Computed values

1. W2ZrC (P63/mmc): SCAN+rVV10 (remark: doubtful: it includes the strain energy of another functional's geometry) ΔEf 0.12 eV atom⁻¹
2. AuMn3N (P-4m2): DFT (r2SCAN) ΔEf -0.53 eV atom⁻¹
3. Hg4Se3Te (R-3m): DFT (LDA) (remark: doubtful: it includes the strain energy of another functional's geometry) ΔEf -0.09 eV atom⁻¹
4. YSrNO (P4/mmm): hybrid DFT (HSE06) ΔEf -2.18 eV atom⁻¹
5. Sn4S6TeSe (Pm): rVV10 ΔEf -0.39 eV atom⁻¹
6. PdNiCo4Sc6 (I4/mmm): DFT (r2SCAN) ΔEf -0.47 eV atom⁻¹
7. PtBaTe (P-6m2): DFT (PBEsol) ΔEf -1.13 eV atom⁻¹
8. Al4Cu3Ni (P4/mmm): SOGGA ΔEf -0.32 eV atom⁻¹
9. AgRbTe (P63/mmc): WC (remark: doubtful: it includes the strain energy of another functional's geometry) ΔEf -0.61 eV atom⁻¹
10. Li4IClBr2 (I-4): DFT (LDA) (remark: doubtful: it includes the strain energy of another functional's geometry) ΔEf -1.74 eV atom⁻¹
11. ZnCaO2 (P4/mmm): DFT (r2SCAN) ΔEf -2.21 eV atom⁻¹
12. NbTaSc2Ge2 (P-4m2): revTPSS ΔEf -0.70 eV atom⁻¹
13. La4Ba3O9 (R3): PBEsol+D3 ΔEf -3.32 eV atom⁻¹
14. Cd4Sb3AsBr4 (Cm): HSE06+D3(BJ) ΔEf -0.54 eV atom⁻¹
15. Mg3SSe2 (Immm): DFT (LDA) ΔEf -1.38 eV atom⁻¹
16. WVHf2 (Fm-3m): PET-OMat-S (machine-learned potential) ΔEf 0.14 eV atom⁻¹